bare W(110) surface, reaction Mo(PhEt)2 → C16H19Mo* + H* (by C-H scission; Mo(PhEt)2 = bis(ethylbenzene)molybdenum) at a full inhibitor layer of (dimethylamino)trimethylsilane (bound by SiMe3(NMe2) → SiC5H14N* + ½ H2; 2.0 per nm²), less one molecule per cell,, 1.48 nm² cell by r2SCAN+rVV10 (remark: not checked against measurements) → E_TS − E_IS, with the adsorbed state as initial state (IS) 0.06 eV
Ta(CH3)* → Ta* + CH3* step on silicon-terminated TaSi2(10-12) by RPBE//rev-vdW-DF2 (remark: this method puts whole depositions too far uphill) → energy of reaction with all species adsorbed separately 0.67 eV
an isolated pair of neutral Se and Zr atoms, lowest electronic state found, relative to the separate atoms by scalar-relativistic PBE0 (remark: not checked against measurements) → interatomic potential energy U(r) at r = 0.3 Å 8617.5 eV, interatomic potential energy U(r) at r = 0.35 Å 5802.6 eV, interatomic potential energy U(r) at r = 0.4 Å 4014.7 eV, interatomic potential energy U(r) at r = 0.45 Å 2893.8 eV, interatomic potential energy U(r) at r = 0.5 Å 2145.5 eV, interatomic potential energy U(r) at r = 0.6 Å 1139.3 eV
NH2/NH-terminated β-Si3N4(0001) (6.0 NH2 nm⁻², 6.0 NH nm⁻²), band of the rock of NH2 bonded to Si (mixed with the bend of NH bonded to two Si; 7 modes per cell) at the reacting site before the step N-MoF5* + N2H4 → N-MoF4(NHNH2)* + HF (earlier: MoF6 binds at N-H and loses F as HF; one surface proton had also moved), 1.5 nm² cell by r2SCAN+rVV10 (remark: not checked against measurements; less sure, as it couples to atoms that were held) → infrared intensity I_⊥ (per cell, field perpendicular to the surface plane) 3.9 km/mol
baddeleyite-type hafnium dioxide, F–H complex (F_i–H_i), charge +1, C1 symmetry, atom: the defect's H, with 1 O and 1 Hf as neighbours by r2SCAN meta-GGA → Einstein frequency along the stiffest axis (all other atoms fixed) 3461 cm^-1, single-atom vibrational frequency along the axis of intermediate stiffness with all other atoms frozen 868 cm^-1, ν̃_E (softest axis, all other atoms fixed) 806 cm^-1
hcp Ru(0001) / Si-terminated fluorite CoSi2(111) junction, listed from the bottom up, matched at 13:7 surface cells, strained by up to 1%, each crystal's close-packed rows turned from the last one's by 5° by DFT (PBEsol) (remark: the same calculation in r2SCAN missed its lab check; an idealized interface) → W_ad of the Ru/CoSi2 interface with Ru below 4.14 J m⁻²
FeB-type TiSi (Pnma), (010) top surface, current along [001], single crystal with fully diffuse surfaces by r2SCAN + a Boltzmann size-effect model (remark: not checked against measurements; its bulk resistivity comes from a calculation that missed its lab check) → ρ_film (5 nm, 295 K) 48.7 μΩ·cm, ρ_film (10 nm, 295 K) 35.0 μΩ·cm, ρ_film (20 nm, 295 K) 27.5 μΩ·cm
pristine Mo(110), surface Mo atom (bonded to 10 Mo, and to S of the adsorbate; 0.1 Å above the adsorbate-free surface's top heavy atom; one of 2 alike) beside intact adsorbed H2S, coverage 0.89 per nm² by r2SCAN+rVV10 (remark: at best metastable, as a reacted form is lower) → shortest Mo–Mo bond 2.68 Å, upper end of the Mo–Mo bond-length range 3.16 Å, substrate–adsorbate bond distance d(Mo–S) 2.45 Å
nonpolar layered hexagonal AlN in which the layers are held flat and scandium substitutes for 33.3% of the cations by filling neighboring basal layers in sequence, stress-free, Al32Sc16N48 cell by HSE06 on r2SCAN+rVV10 geometries (remark: not checked against measurements) → valence band edge relative to the wurtzite VBM, with levels aligned at the anions 1.01 eV, shift of the conduction band minimum from its wurtzite-phase value, referenced to the anions -0.01 eV
gaseous bis(tert-butylimido)bis(dimethylamido)molybdenum (Mo(NtBu)2(NMe2)2), Mo atom (bonded to 4 N), isolated molecule by r2SCAN+rVV10 → minimum Mo–N bond length 1.76 Å, longest Mo–N bond length 1.97 Å
alpha-quartz silicon dioxide (P3221), C–vacancy complex (CSi–VO), charge -1, spin 1/2, about C1 symmetry by PBEsol on HSE06 geometries → spin population summed over all C atoms 0.63 electrons, spin population summed over all O atoms 0.27 electrons, spin population summed over all Si atoms 0.10 electrons
polar orthorhombic (Pca21) Hf0.5Zr0.5O2 with Mg on 3.12% of the cation sites and compensating vacancies on 1.56% of the O sites, (111) film at -2% biaxial strain, one quasi-random Zr16Hf15MgO63 cell, uniform polarization reversal with oxygen crossing the cation planes, through Pbcm by HSE06 on r2SCAN+rVV10 geometries → computed band gap (at the transition state) 5.09 eV
Nb (Im-3m), free-standing 0.79 nm diameter [100] nanowire, 9 atoms per repeat by RPBE on rescaled r2SCAN geometries (remark: this method missed its lab check on elements' work functions) → work function 3.72 eV
tantalum monocarbide (TaC) (Fm-3m), diffusion of interstitial F, at rest F takes a site of C and pushes that atom out, at the highest saddle for diffusion in three dimensions, F next to 1 C and 3 Ta, host C displaced off the lattice sites by r2SCAN meta-GGA → energy quantum of the softest of the three localised fluorine vibrations with the host held fixed 45 meV, energy quantum of the second-highest of the three localised fluorine vibrations with the host held fixed 57 meV, ħω_max of the three F modes (fixed host) 57 meV
attack of HF2⁻(aq) that breaks the Zr–O bond of Zr(OH)3-OSi(OH)3 (a cluster representing zirconium silicate), 3 further explicit waters, etchant at 1 mol/L, a path on which the metal first binds the new group by r2SCAN-D4/SMD//B3LYP-D4 (remark: this method missed its lab check; includes the metal's uptake of water; the metal may hold too few waters; forms with a further bridge, which can be much lower, were left out) → Gibbs free energy of the reactant complex relative to the separated reactants at 25 °C -55.3 kJ mol⁻¹, ΔG of TS1 for Zr-F bond formation at 25 °C with respect to the separate reactants -27.3 kJ mol⁻¹, ΔG(INT1) at 25 °C relative to separated reactants (scissile bond intact, incoming non-water ligand coordinated to the metal) -90.8 kJ mol⁻¹, Gibbs free energy change ΔG on going from the separated reactants to the second TS (Zr–F bond formation) at 25 °C -54.3 kJ mol⁻¹, ΔG of the second intermediate vs. separated reactants (bond intact, new ligand other than H2O on the metal, 25 °C) -113.1 kJ mol⁻¹, ΔG‡ of TS3 (step with 2 H transfers) with respect to the separated reactants at 25 °C -80.5 kJ mol⁻¹
freestanding (110)-oriented ZrO2 thin film 8 cation layers thick, cut from the ferroelectric orthorhombic Pca2_1 phase, polar axis c, with 2 × (O replaced by 2 F) on each face per 37 Å² cell by r2SCAN+rVV10 (remark: not checked against measurements) → cation layer 1–2 spacing (surface layer = 1, avg. of both sides) 1.664 Å, cation layer 2–3 spacing (surface layer = 1, avg. of both sides) 2.019 Å, cation layer 3–4 spacing (surface layer = 1, avg. of both sides) 1.643 Å, cation layer 4–5 spacing (surface layer = 1, avg. of both sides) 2.028 Å
adlayer of Cp on Al-terminated θ-CuAl2(001), 1.46 nm² cell by r2SCAN+rVV10//rev-vdW-DF2 (remark: not checked against measurements; the surface itself rearranges) → adsorbate formation energy averaged over the layer, 4.8 nm⁻², with chemical potentials set by CH4(g) and H2(g) 6.36 eV, adsorbate formation energy averaged over the layer, 5.5 nm⁻², with chemical potentials set by CH4(g) and H2(g) 6.67 eV
reaction of IrF6(g) with 3/4 Si2H6(g) to give Ir(s), 3/2 SiF4(g) and 9/4 H2(g) by rev-vdW-DF2 (remark: this method missed its lab check, putting depositions too far uphill) → electronic energy change of the reaction, ΔE -13.80 eV, ΔG_rxn (200 °C, each gas at 1 bar) -14.84 eV, ΔG_rxn (300 °C, each gas at 1 bar) -15.04 eV, ΔG_rxn (400 °C, each gas at 1 bar) -15.24 eV
Ti(C2H4)CpCl2 adsorbed on Al-terminated Al3Ti(110) by RPBE//rev-vdW-DF2 (remark: the same calculation in rev-vdW-DF2 missed its lab check; some starts fell apart, so it may be short-lived) → E_f (vs. Ti(s), CH4(g), HCl(g), H2(g)) 6.07 eV
3C-carborundum, N interstitial defect (N_i), in its lowest form at each charge by r2SCAN meta-GGA (remark: the spin is unsure; not checked against measurements) → double donor level (2+/1+) above E_v 0.08 eV, pressure derivative of the (+2/+1) level position above the valence-band maximum 1 meV/GPa, rate of change with pressure of E_C − E_T for the (+2/+1) level -4 meV/GPa
the second intermediate in the aqueous cleavage of the Ge-N bond of Ge(OH)3-NH2 (a cluster model of the oxidised surface of a nitride of Ge) by HF2⁻, 3 further explicit waters, etchant at 1 mol/L, associative path; at this point: adduct by ωB97M-V/SMD//B3LYP-D4 → Wiberg bond order (WBO) of the germanium–nitrogen bond to the leaving group 0.46, central Ge atomic charge (IAO) 1.73 e, IAO partial charge of the leaving nitrogen atom -0.74 e
Al(N(CH3)2)Cl2 on the Al-terminated RuAl(100) surface by detailed balance with unit sticking on RPBE//rev-vdW-DF2 (remark: the same calculation in rev-vdW-DF2 missed its lab check on binding energies) → desorption rate constant at 200 °C, log10(k/s⁻¹) 1.7, desorption rate constant at 300 °C, log10(k/s⁻¹) 4.7, desorption rate constant at 400 °C, log10(k/s⁻¹) 6.7
a-InGaZnO4 at a low density of 4.75 g/cm³, In atom (bonded to 5 O at 2.08 to 2.16 Å), defect-free, quenched sample 4 by r2SCAN with semicore states (remark: such values missed their lab check, which had only other elements; a learned potential made the glass) → indium-115 quadrupolar coupling C_Q 263 MHz
a-InGaZnO (In:Ga:Zn = 1:1:4), O vacancy (charge +1; the missing O was bonded to 4 Zn; nearest metals Zn at 2.0 Å, Zn at 2.1 Å, Zn at 2.2 Å, Zn at 3.2 Å and Zn at 3.3 Å) by LAK on r2SCAN geometries (remark: not checked against measurements; a learned potential made the glass; this form is never the stable one in HSE06) → square root of the second central moment of the full EPR spectrum due to In, Ga and H hyperfine interactions 10.4 mT, overall ESR hyperfine broadening from In, Ga and H nuclei (standard deviation σ, single dominant nucleus excluded) 7.3 mT, normalized participation ratio of the spin density (~160-atom cell) 0.073
a-InGaZnO (In:Ga:Zn = 4:1:1), O atom (bonded to 3 In and 1 Zn; 3.87 Å from the defect) at an O vacancy holding two H (charge +2; as one H on metal and a hydroxyl; the missing O was bonded to 3 In and 1 Ga; nearest metals In at 2.2 Å, In at 2.2 Å, In at 2.3 Å, Ga at 2.4 Å and In at 3.1 Å) by r2SCAN meta-GGA (remark: not checked against measurements; a learned potential made the glass; without the cell's charged background, about 0.2 eV higher per unit of positive charge; with the core hole its sign may differ) → initial-state oxygen 1s core-electron binding energy minus its mean value in the film without defects 0.19 eV, O 1s BE shift (initial state only, same atom, defective minus pristine) 0.25 eV
α-Al2O3 (R-3c), Ge on Al's site next to a vacancy of Al, charge +1, spin 3/2, about C3 symmetry, nucleus: Ge with 6 O at 1.86 to 1.94 Å, part of the defect, 3.82 Å from the atom with the most spin by HSE06 hybrid DFT (remark: a state with opposed spins is lower; the ground state is unsure; the isotropic part lacks core polarization) → ⁷³Ge A-tensor principal component with the smallest absolute value 0.27 MHz, ⁷³Ge principal hyperfine coupling constant of intermediate magnitude 0.37 MHz, ⁷³Ge A-tensor eigenvalue of largest magnitude 0.37 MHz
isolated Cu adatom on a monolayer of Ru grown pseudomorphically on Cu(111) by DFT (PBEsol) (remark: not checked against measurements; the adatom is metastable, as it's lower once it enters or rearranges the surface; a lower route may have been missed; the adatom is partly embedded, or the surface buckles under it; the added element's arrangement is assumed) → E_a for hopping along the fast-diffusion direction 0.340 eV
H2O adsorbed on zinc-blende ZnS(110), with one H2S for each top Zn, a third of them split into SH and H, coverage 0.82 per nm², intact by r2SCAN+rVV10 (remark: the surface is metastable, as it has a lower form) → Q_Bader(adsorbate), net -0.03 e, VL shift upon adsorption 0.10 eV
gaseous BF2Cl, name: chlorodifluoroborane by ωB97X-D3(BJ) → stockholder (Hirshfeld) charge on B 0.34 e, partial charge per F atom (Hirshfeld) -0.14 e, stockholder (Hirshfeld) charge on Cl -0.06 e
a-InGaZnO (In:Ga:Zn = 3:1:1), O atom (bonded to 1 In and 2 Zn at 1.88 to 2.07 Å), defect-free, quenched sample 2 by r2SCAN with semicore states (remark: such values missed their lab check; a learned potential made the glass; the sign means little, as η is near 1) → nuclear quadrupole coupling constant C_Q of ¹⁷O -5.12 MHz
gas-phase dissociative electron attachment e⁻ + SiMe2Cl → SiMeCl + CH3⁻ by PBE0-D3(BJ)//ωB97X-D3(BJ) (remark: not checked against measurements) → thermochemical threshold at 0 K 2.61 eV
gas-phase dissociative ionization e⁻ + AlHEt2 → AlEt2 + H⁺ + 2 e⁻ by r2SCAN-D4//ωB97X-D3(BJ) (remark: not checked against measurements) → thermochemical threshold at 0 K 17.03 eV